{"compound": "(10-18)[1-210] STGB in hcp Ru", "method": "DFT-r2SCAN", "shortest Ru-Ru distance [Å]": 2.52}
{"compound": "the reaction SiIN(CH3)2* → SiN(CH3)2* + I* on Si-terminated hexagonal MoSi2(10-11)", "method": "harmonic transition-state theory on optB88-vdW//rev-vdW-DF2", "remark": "the same calculation in rev-vdW-DF2 missed its lab check on barriers; the surface itself rearranges; the saddle has no imaginary mode on a rigid slab", "log10 of the backward rate constant in s⁻¹ (300 °C, per site at unit coverages)": 4.2}
{"compound": "bare Ru(0001) surface relative to amorphous SiO2 with 4.1 OH nm⁻²", "system": "initial uptake of tricarbonyl(trimethylenemethane)ruthenium after the inhibitor benzaldehyde (100 Pa; a layer with a one-molecule gap in each cell wherever it stays), precursor at 10 Pa", "method": "transition-state theory on rev-vdW-DF2//r²SCAN+rVV10 (no better than guessing on published processes)", "remark": "this method missed its lab check on sticking probabilities; first steps on ideal surfaces, not a film's selectivity; one patch of a glass that a learned potential made; the reference surface relaxed to a lower form; the slab has a lower form; this approach missed its lab check on selectivity; uptake on Ru(0001) may be too high", "log10 of the uptake rate on Ru(0001) over that on SiO2 (150 °C)": 4.4}
{"compound": "gas-phase reaction Al(Me-amd)(C2H5)2 → Al(Me-amd)(C2H5) + C2H5", "system": "Me-amd: N,N'-dimethylacetamidinate", "method": "CCSD(T)//PBE0-D3(BJ)", "remark": "not checked against measurements", "reaction enthalpy at 298 K [kJ/mol]": 332.5}
{"compound": "WCl3 on Si-terminated tetragonal WSi2(112)", "method": "RPBE//rev-vdW-DF2", "remark": "the same calculation in rev-vdW-DF2 missed its lab check on binding energies", "harmonic free energy of adsorption at 10 Pa (200 °C) [eV]": -2.45, "harmonic free energy of adsorption at 10 Pa (300 °C) [eV]": -2.16, "harmonic free energy of adsorption at 10 Pa (400 °C) [eV]": -1.88}
{"compound": "monoclinic HfO2", "space_group": "P21/c, monoclinic", "system": "Mo_i center, net spin 1 μB at charge +1 and 0 μB at charge 0", "method": "DFT-HSE06", "remark": "the spin is unsure", "transition level above valence band (+1/0) [eV]": 4.41, "transition level below conduction band (+1/0) [eV]": 1.31}
{"compound": "amorphous organosilicate dielectric (SiCOH) with a CH2 bridge fraction of 0.25 (model composition Si32C16O48H32)", "system": "reaction Si-C + NH3 → Si-NH2 + H-C of one molecule with one Si-C bond, at one 1.86 Å bond picked for a low transition state, with the attacked Si bonded to 2 O and 2 C, and the leaving C to 2 H and 2 Si at angles of 105°, 106° and 126° to the bond", "method": "r²SCAN+rVV10", "remark": "the glass is a bond-switching model", "zero-point correction to the energy of the molecule beside the bond before it reacts (relative to the free gas and the empty glass) [eV]": 0.03, "zero-point correction to the transition-state energy (relative to the free gas and the empty glass) [eV]": 0.02, "zero-point correction to the reaction energy (from the free gas and the empty glass) [eV]": 0.09}
{"compound": "outward diffusion of B at the Al/Sc-terminated Al3Sc(111) surface", "system": "1.1 B atoms/nm², from its most stable site up to 2.15 Å deep to that on the surface", "method": "RPBE + harmonic transition-state theory on rescaled rev-vdW-DF2 geometries and vibrations", "remark": "not checked against measurements; a host atom moved far off its site", "log10 of the rate constant in s⁻¹ (200 °C)": 4.7, "log10 of the rate constant in s⁻¹ (300 °C)": 6.2, "log10 of the rate constant in s⁻¹ (400 °C)": 7.3}